Simulation summary

HSE06 predicts that nitrogen incorporated in place of oxygen in a low-density amorphous InGaZnO$_4$ network (mass density 5.53 g/cm³) (on a threefold-coordinated O site with Ga (1.81, 1.90 Å) and In (2.14 Å) neighbors in the pristine host) (remark: a learned potential made the glass; not checked against measurements, and a related check on crystals missed; one site in one model) has a reaction energy of filling the O vacancy (negative if favourable) (from ½N2, charge 0 when empty and -1 when filled, Fermi level at the conduction band minimum) of 0.73 eV and a reaction energy of filling the O vacancy (negative if favourable) (from ½N2, charge +2 when empty and -1 when filled, Fermi level at the conduction band minimum) of 1.02 eV.
scalar-relativistic MP2 gives the Zr–Mo pair (neutral atoms, isolated) (lowest state found, classical two-body scattering using the repulsive portion of V(R), COM collision energy) (remark: not checked against measurements; less sure, as one determinant describes the pair poorly; far from CCSD(T), as second order isn't enough) a momentum-transfer cross section (at 100 eV) of 4.43 Å², a momentum-transfer cross section (at 300 eV) of 2.99 Å² and a momentum-transfer cross section (at 1000 eV) of 1.71 Å².